DFT results

DFT-r2SCAN predicts that Au₃Ag₂Mg₂ (C2/m) has a density of states at the Fermi level of 0.25 per eV per atom. DFT-r2SCAN predicts that CoCrTi (Amm2) has a density of states at the Fermi level of 0.88 per eV per atom. DFT-r2SCAN gives PdY₄Se₃ (Cmmm) a density of states at the Fermi level of 0.48 per eV per atom. DFT-r2SCAN predicts that AgY₄La₃ (P4/mmm) has a density of states at the Fermi level of 0.75 per eV per atom. r2SCAN+rVV10 gives La4SnAs2Te (P2/m) a density of states at the Fermi level of 0.23 per eV per atom. DFT-r2SCAN gives Sn₃Co (P2₁/m) a density of states at the Fermi level of 0.36 per eV per atom. r2SCAN+rVV10 gives NiCoMnSe3 (P21/m) a density of states at the Fermi level of 0.37 per eV per atom. DFT-r2SCAN predicts that Sc4PTe2S (P2/m) has a density of states at the Fermi level of 0.45 per eV per atom. r2SCAN+rVV10 gives Os₂AgF₁₂ (P1̄) a density of states at the Fermi level of 0.29 per eV per atom. DFT-r2SCAN predicts that GaRuCr (I4mm) has a density of states at the Fermi level of 0.58 per eV per atom. DFT-r2SCAN predicts that BaPdPtGa (R3m) has a density of states at the Fermi level of 0.44 per eV per atom. DFT-r2SCAN predicts that Al₃ZnAg₆ (P2₁/m) has a density of states at the Fermi level of 0.28 per eV per atom. DFT-r2SCAN predicts that Ru₃NbTa₆ (P2₁/m) has a density of states at the Fermi level of 0.48 per eV per atom. DFT-r2SCAN predicts that InY₃ (P6₃/mmc) has a density of states at the Fermi level of 0.76 per eV per atom. DFT-r2SCAN gives Pd₂HgKF₈ (P1̄) a density of states at the Fermi level of 0.19 per eV per atom. r2SCAN+rVV10 predicts that La4GePS2 (P2/m) has a density of states at the Fermi level of 0.27 per eV per atom. DFT-r2SCAN predicts that Co₂Mn₃ (R3̄m) has a density of states at the Fermi level of 0.71 per eV per atom. DFT-r2SCAN predicts that In₂BaGe₂ (Pnma) has a density of states at the Fermi level of 0.088 per eV per atom. DFT-r2SCAN predicts that AlRu₃Mn₂ (Cmmm) has a density of states at the Fermi level of 0.64 per eV per atom. DFT-r2SCAN gives FeMnP₂ (Pmc2₁) a density of states at the Fermi level of 0.32 per eV per atom. r2SCAN+rVV10 gives AuZn₂Te₃ (Cc) a density of states at the Fermi level of 0.39 per eV per atom. DFT-r2SCAN gives Ba2Au3Ga6 (P-62m) a density of states at the Fermi level of 0.47 per eV per atom. DFT-r2SCAN gives Zn₄LaSr (P6/mmm) a density of states at the Fermi level of 0.96 per eV per atom. r2SCAN+U predicts that Rh₂Mn₂O₇ (Fd3̄m) has a density of states at the Fermi level of 0.46 per eV per atom. DFT-r2SCAN predicts that LiThPt2Ga2 (P-3m1) has a density of states at the Fermi level of 0.50 per eV per atom. DFT-r2SCAN predicts that CuCoZr₆ (I4/mmm) has a density of states at the Fermi level of 0.69 per eV per atom. DFT-r2SCAN predicts that AlIr₂YB (Cmcm) has a density of states at the Fermi level of 0.40 per eV per atom. DFT-r2SCAN gives Rh₂NiSc₃ (P4/mmm) a density of states at the Fermi level of 0.48 per eV per atom. DFT-r2SCAN gives NiCoTh₂ (P2₁/m) a density of states at the Fermi level of 0.63 per eV per atom. DFT-r2SCAN gives Mn₂VNb (P4/mmm) a density of states at the Fermi level of 0.76 per eV per atom. DFT-r2SCAN gives Ti3VPd (Ima2) a density of states at the Fermi level of 0.83 per eV per atom. r2SCAN+rVV10 predicts that Bi₂SnIn (Fm3̄m) has a density of states at the Fermi level of 0.63 per eV per atom.